Simulation summary

formula  symmetry  case  theory  remark  result
pair of neutral Co and Ir atoms in vacuum  -  b = 0 trajectory on the lowest electronic state found, as a function of relative translational energy  scalar-relativistic ωB97M-V  not checked against measurements  apsis of the collision at 300 eV 0.857 Å; apsis of the collision at 1000 eV 0.648 Å; apsis of the collision at 3000 eV 0.4733 Å
Cu8Rb3S6  C2/m, No. 12  crystal structure from r²SCAN, cell edges b, c, a in order of increasing length  PBEsol + Boltzmann transport with a constant mean free path  not checked against measurements  orbital MR (B ⊥ I, Bλ = 100 T nm, three-axis average) 1.9 %; orbital MR (B ⊥ I, Bλ = 1000 T nm, three-axis average) 48 %; relative resistivity change from orbital motion in a longitudinal magnetic field, averaged over three axes at Bℓ = 100 T nm 1.5 %; relative resistivity change from orbital motion in a longitudinal magnetic field, averaged over three axes at Bℓ = 1000 T nm 33 %
pair of neutral Kr and I atoms in vacuum  -  lowest-energy electronic solution found, classical scattering integral over the repulsive part of the pair potential, energy as ECM  scalar-relativistic CCSD(T)  not checked against measurements  momentum-transfer cross section at 100 eV 5.70 Å²; momentum-transfer cross section at 300 eV 3.44 Å²; momentum-transfer cross section at 1000 eV 1.85 Å²; momentum-transfer cross section at 3000 eV 0.966 Å²
pristine α-Al2O3(0001)  -  reaction AlCl3(PMe3)2* + 3 H* (on O) → Al vacancy holding 3 H + AlCl3(PMe3)2(g) at a top Al atom (originally bonded to 3 O), 1.37 nm² surface cell  r2SCAN+rVV10  not checked against measurements; a state may be metastable  energy required for desorption of the etch product 2.32 eV
Al(N(CH3)2)(acac) adsorbed on Al/Sc-terminated Al3Sc(111)  -  acac: acetylacetonate  r2SCAN+rVV10//rev-vdW-DF2  the same calculation in rev-vdW-DF2 missed its lab check  formation energy w.r.t. Al(s) + CH4(g) + H2O(g) + NH3(g) + H2(g) 4.39 eV
P substituting for Ru at the coincidence interface of RuAl(110) with Ti-terminated TiN(111)  -  substituting for Ru 0.8 Å from the interface plane, one solute atom per 1.64 nm², matched at 13:21 surface cells, rotated by 11.3°, TiN strained by 1.7% and -1.2%  DFT (r2SCAN)  not checked against measurements; an idealized interface, with no sites tried inside the TiN; a lower, rearranged form isn't counted  bulk-to-segregation-site energy difference for the solute, substitutional in bulk RuAl as reference (negative = exothermic segregation) -0.55 eV
NH2 on am-HfO2 with a surface OH concentration of 6.7×10¹⁴ cm⁻²  -  undissociated, 0.84 molecules/nm²  r2SCAN+rVV10  not checked against measurements; one small patch, and a learned potential made the glass; at best metastable, as a reacted form is lower in r2SCAN+rVV10  adsorption energy, negative when adsorption is favourable -0.99 eV
Mn adatom on free-standing 1L 1H-MoTe2 with one top-face Te atom exchanged for O  -  adsorption from the upper side, relaxed  r2SCAN+rVV10  this method missed its lab check  height above the mid-plane of the sheet 2.84 Å
bare tungsten(110)  -  HCOOH adsorbed, A = 1.13 nm², P = 10 Pa  transition-state theory on r2SCAN+rVV10  -  log10 of the equilibrium fractional coverage by the intact molecule at 250 °C, ignoring reactions 0.0
amorphous SiO2 with 4.1 OH/nm²  -  reaction O-[C3H9Si]* + HfCp2Me2 → O-Hf(C5H5)2Me* + [C3H9Si]Me (HfCp2Me2 = bis(cyclopentadienyl)dimethylhafnium) at a full inhibitor layer of (dimethylamino)trimethylsilane (bound by SiMe3(NMe2) + H* → SiC3H9* + C2H7N; 2.8 per nm²), less one molecule per cell,, 1.45 nm² supercell  HSE06-D3(BJ)//r2SCAN+rVV10  not checked against measurements; one patch of a glass that a learned potential made; the slab has a lower form  adsorbed-product state energy with respect to the isolated reactants -0.18 eV
Si(100)-(2×1):F with one F on each dimer atom  -  etch step (*Si)GeF3 + HF(g) → *SiH + GeF4(g) (HF breaking the last Ge-Si back bond; once the site has reacted with 2 F2; Ge in place of the reacting Si atom), 1.18 nm² surface cell  rev-vdW-DF2//r2SCAN+rVV10  r2SCAN+rVV10 missed its lab check on barriers  activation energy Ea, referenced to the adsorbed state 2.01 eV; ΔETS (relative to the separated reactants) 1.69 eV; backward barrier from the adsorbed product state 1.94 eV; overall barrier including desorption (largest rise from any state to a later one) 2.01 eV
amorphous In-Ga-Zn-O (In:Ga:Zn = 1:2:1)  -  Ga atom (bonded to 4 O; 3.46 Å from the defect) at interstitial H (charge -1; as H on metal; nearest metals Zn at 1.7 Å, Ga at 1.9 Å, Zn at 2.6 Å, Ga at 2.9 Å and In at 3.0 Å)  DFT (r2SCAN)  such values missed their lab check; a learned potential made the glass; usually not the lowest form at this charge; includes a lasting rearrangement of the glass; the sign means little, as η is near 1  ⁷¹Ga NMR quadrupolar coupling parameter C_Q -14.0 MHz; quadrupole asymmetry parameter η 0.90